DFT results

We ran HSE06 on the P(N) defect in β-silicon nitride (charge -1, spin 1/2, on the N site with 3 Si at a mean 1.74 Å, about C1 symmetry, nucleus: N with 3 Si at 1.70 to 1.76 Å, 1.76 Å from the atom with the most spin) (remark: this charge is never the stable one) and found that its ¹⁴N isotropic hyperfine coupling constant is 48.4 MHz, its dipolar hyperfine coupling T of ¹⁴N (A∥ = A_iso + 2T) is 1.63 MHz, its quadrupolar coupling constant C_Q for nitrogen-14 is -2.31 MHz, its EFG asymmetry parameter η is 0.57, its local spin population from Voronoi analysis is 0.055 electrons and its PAW-sphere s spin population of the atom is 0.015 electrons.